hybrid DFT (HSE06) predicts that an O_Se-V_W pair in 2H-WSe2 (2H polytype, at the measured lattice, charge 0, Cs symmetry) (remark: the ground state's spin is unsure) has an average distance between the defect O atom and 2 neighboring W atoms of 1.944 Å.